baddeleyite (ZrO₂), interstitial oxygen, charge +1, spin 1/2, about C1 symmetry, nucleus: Zr with 8 O at 2.07 to 2.59 Å, 2.59 Å from the atom with the most spin
functional: HSE06
remark: this charge is never the stable one
⁹¹Zr nuclear quadrupole coupling constant (NQCC): -26.7 MHz
asymmetry parameter η: 0.10
Voronoi atomic spin population ρ: -0.004 electrons
integrated s spin density inside the atomic PAW sphere: -0.001 electrons
d-orbital spin population in the atom's PAW sphere: -0.003 electrons